formula	space group	system	functional	remark	result
(111) C15 Mg2La surface	-	outermost layer a half layer of La, subsurface Mg and, on the other side, outermost layer a half layer of La, subsurface 3 Mg	r2SCAN	-	mean surface energy 0.96 J/m²; mean tensile surface stress averaged over directions 0.4 N/m
tetragonal Mg2CoRh5B2 (magnesium cobalt rhodium boride)	P4/mbm	isolated Cu solute atom	r2SCAN	it replaces Co	heat of solution at saturation -0.09 eV; change of volume -0.7 Å³ per solute atom
tetragonal ScRu2Al intermetallic	P4/mmm	(001) slab, outermost layer a half layer of Ru, subsurface ScAl	r2SCAN	-	tensile surface stress averaged over directions -1.4 N/m
Nb0.722Cr0.278Si2	P6222	random alloy	r2SCAN	-	mean sizes of spin moments in atomic spheres (Cr) 0.96 μB
CdGeN2	I-42d	(110) surface, ending in N over CdGe, from the bulk band edges	r2SCAN	-	electron affinity 4.7 eV
AgTaS3	Cmcm	-	r2SCAN	-	calculated band gap 0.0 eV
rhombohedral Bi2TeS2	R3m	nitrogen at the sulfur position (NS), 3a (0, 0, 0.83), allowed μ_i giving the lowest defect ΔH_f	r2SCAN+rVV10 with HSE06 band edges	-	formation energy with Fermi level at valence band top (charge +3) 2.44 eV; formation energy with Fermi level at valence band top (charge +2) 2.92 eV; formation energy with Fermi level at valence band top (charge +1) 3.41 eV; formation energy with Fermi level at valence band top (charge -1) 3.57 eV
PbB4O7	Pmn21	Tl on Pb's site	HSE06	-	transition level above valence band (+1/0) 0.97 eV; transition level below conduction band (+1/0) 4.65 eV; transition level above valence band (0/-1) 1.57 eV; transition level below conduction band (0/-1) 4.06 eV